DFT results

According to RPBE ΔSCF on r²SCAN+rVV10 geometries, an O atom (in CO; bonded to C) of the adsorbed product of the step Ni(CO)4 → Ni(CO)3* + CO* on clean Ru(0001) surface (coverage = 0.99/nm2) (remark: not checked against measurements; the product may have lower forms) has a ΔBE(O 1s) vs. O bonded to C in Ni(CO)4(g) (adsorbate-free surface work function Φ added) of -3.54 eV.
At the r²SCAN ΔSCF on HSE06 geometries level, an O atom (bonded to 1 Si at 1.53 Å; 0.0 Å from the defect's centre; 5.5 Å into the amorphous SiO2 from the interface) at an O dangling bond (backed by one Si) (charge -1; 5.5 Å into the amorphous SiO2 from the interface) in a stack of SiO2 on Si(001) under 1.5% biaxial tension (remark: atoms' shifts narrowly missed their lab check; one small model of the interface) shows a ΔBE(O 1s) vs. the interior mean of defect-free amorphous SiO2 of -5.37 eV.
According to HSE06 ΔSCF on r²SCAN geometries, an O atom (of a hydroxyl; neighbours Ga at 1.90 Å (which has 4 O), Ga at 1.96 Å (4 O); H at 0.991 Å; 0.99 Å from the defect) at interstitial H (charge -1; as a hydroxyl; nearest metals Ga at 2.4 Å, Ga at 2.5 Å, Ga at 2.5 Å, Ga at 2.7 Å and In at 3.3 Å) in a-In–Ga–Zn–O with cation ratio In:Ga:Zn = 1:3:2 (remark: a learned potential made the glass; it may ionize in a larger cell; metals trap two of the electrons, and in HSE06 such forms are almost never as stable as charge +1; without the cell's charged background, about 0.2 eV higher per unit of positive charge) has an O 1s core-level shift (CLS) from the mean O binding energy in the pristine film of 1.32 eV.
At the r²SCAN ΔSCF level, an O atom (neighbours Ga at 1.86 Å (which has 5 O), Ga at 1.88 Å (5 O), Zn at 1.89 Å (4 O); 2.9 Å from the defect) at an O vacancy holding one H (charge -1; as H on metal; the missing O was bonded to 1 In, 2 Ga and 1 Zn; nearest metals Zn at 1.8 Å, Ga at 2.2 Å, Ga at 2.4 Å, In at 2.5 Å and Ga at 2.9 Å) in non-crystalline InGaZnO4 (remark: not checked against measurements; a learned potential made the glass; it may ionize in a larger cell; metals trap two of the electrons, and in HSE06 such forms are almost never as stable as charge +1; includes a lasting rearrangement of the glass; without the cell's charged background, about 0.2 eV higher per unit of positive charge) shows an O 1s core-level shift (CLS) from the mean O binding energy in the pristine film of -0.28 eV.
At the PBEsol ΔSCF on r²SCAN geometries level, C on Si's site next to interstitial O in α-quartz SiO2 (P3221) (charge 0, atom: O with 1 C at 1.41 Å and 1 O at 1.46 Å, part of the defect) (remark: such values missed their lab check) shows an O 1s core-level shift relative to the perfect crystal of 1.56 eV.
At the LAK ΔSCF on r²SCAN geometries level, a random atom in a-In–Ga–Zn–O with cation ratio In:Ga:Zn = 1:1:4 (defectless) (remark: not checked against measurements; a learned potential made the glass) shows an O 1s core-level binding energy shift relative to the O average in the defect-free film, averaged over the 6 sites bonded to 1 Ga and 2 Zn of -0.09 eV, an O 1s core-level binding energy shift relative to the O average in the defect-free film, averaged over the 4 sites bonded to 1 Ga and 3 Zn of 0.11 eV, a mean O 1s core-level binding-energy shift over the 4 sites bonded to 1 In, 1 Ga and 1 Zn (relative to the O mean in the defect-free film) of -0.09 eV, an O 1s core-level binding energy shift relative to the O average in the defect-free film, averaged over the 4 sites bonded to 1 In and 3 Zn of -0.03 eV, a mean shift in O 1s core-electron binding energy (ΔCEBE) across the 4 sites whose first coordination shell is 4 Zn, measured from the O average in the defect-free film of -0.25 eV and a Zn 2p BE shift vs. the defect-free film's Zn mean (average of 8 sites) of 0.03 eV.
At the PBEsol ΔSCF on r²SCAN+rVV10 geometries level, an O atom (in a molecule with no bond to the surface; bonded to C; accepting an H bond from N) of intact adsorbed HCOOH on NH2/NH-terminated a-Si3N4 (4.3 NH2 nm⁻², 4.3 NH nm⁻²) (coverage = 0.86/nm2) (remark: not checked against measurements; one small patch, and a learned potential made the glass; the surface is metastable, as it has a lower form; less sure, as electrons probably drifted into a level that the hole pulls down) shows an O 1s binding energy minus that of O bonded to C in gaseous HCOOH of -2.77 eV.
At the PBEsol ΔSCF on r²SCAN geometries level, the (Si_As–O_As) defect complex in zinc blende gallium arsenide (F-43m) (charge 0, atom: O with 3 Ga at 2.02 Å, part of the defect) (remark: such values missed their lab check; one k-point can split like atoms by about 0.3 eV; less sure, as charge may have moved towards the hole) shows an O 1s BE shift referenced to the oxygen-on-arsenic defect with charge +1 of -0.19 eV.
At the LAK ΔSCF on r²SCAN geometries level, an O atom (neighbours Zn at 1.91 Å (which has 4 O), Ga at 1.94 Å (4 O), Zn at 1.95 Å (4 O), Zn at 2.00 Å (3 O); 2.83 Å from the defect) at an O vacancy holding one H (charge +1; as H on metal; the missing O was bonded to 4 Zn; nearest metals Zn at 1.8 Å, Zn at 1.9 Å, Zn at 1.9 Å, Zn at 2.7 Å and Ga at 3.8 Å) in Ga-Zn-O in the amorphous phase (Ga:Zn at. ratio 1:5) (remark: not checked against measurements; a learned potential made the glass; without the cell's charged background, about 0.2 eV higher per unit of positive charge) shows an O 1s core-level shift (CLS) from the mean O binding energy in the pristine film of 0.83 eV.
According to HSE06 ΔSCF on r²SCAN geometries, an O atom (neighbours Ga at 1.84 Å (which has 4 O), Ga at 1.92 Å (4 O), Zn at 2.03 Å (4 O); 2.14 Å from the defect) at an O vacancy (charge 0; the missing O was bonded to 1 In, 2 Ga and 1 Zn; nearest metals Ga at 1.6 Å, In at 1.7 Å, Ga at 2.1 Å, Zn at 2.5 Å and Zn at 3.6 Å) in amorphous In-Ga-Zn oxide (In:Ga:Zn = 1:2:1) (remark: not checked against measurements; a learned potential made the glass) has an O 1s core-level shift (CLS) from the mean O binding energy in the pristine film of -0.26 eV.
At the PBEsol ΔSCF on r²SCAN+rVV10 geometries level, an O atom (in a molecule with no bond to the surface; bonded to C; accepting 2 H bonds from O) of intact adsorbed acetylacetone (enol) on α-Al2O3 (0001) (hydroxylated, bridging OH: 15.3 nm⁻²) (coverage = 0.73/nm2) (remark: not checked against measurements; less sure, as electrons probably drifted into a level that the hole pulls down) shows an O 1s BE shift (ref. C-bonded O in Hacac gas) of -0.84 eV.
At the HSE06 ΔSCF level, an O atom (bonded to 1 Si at 1.62 Å and 2 Y at 2.24 to 2.64 Å; 1.0 Å into the amorphous Y2O3 from the interface) in a stack of Y2O3 on SiO2 (both amorphous) (remark: atoms' shifts narrowly missed their lab check; one small model of the interface) shows an O 1s core-level shift with respect to the mean binding energy in the a-Y2O3 interior of 1.03 eV.